Simulation summary

r2SCAN predicts that the C11b MoSi2(110)/TiN(111)/C11b MoSi2(110) junction with 3 atomic layers of N-terminated rock-salt TiN (stack listed bottom to top, 3:7:3 surface unit cells, maximum strain 0.8%, twist between close-packed rows of successive crystals 19° then 19°) (remark: an idealized interface) has a net Bader charge per area of the lower MoSi2 of 10.6 e/nm², a net Bader charge per area of the TiN of -21.3 e/nm² and a net Bader charge per area of the upper MoSi2 of 10.6 e/nm².